Calculated properties

silicon-I, interstitial nitrogen (N<sub>i</sub>), charge 0, spin 1/2, about Cs symmetry, nucleus: Si with 4 Si at 2.33 to 2.36 Å, 3.72 Å from the atom with the most spin, mean of 2 alike
functional: DD-PBE0 on HSE06 geometries
remark: the isotropic part lacks core polarization
²⁹Si isotropic hf coupling (A<sub>xx</sub> + A<sub>yy</sub> + A<sub>zz</sub>)/3: -21.2 MHz
silicon-29 dipolar hyperfine coupling constant (A∥ − A<sub>iso</sub>)/2: -3.28 MHz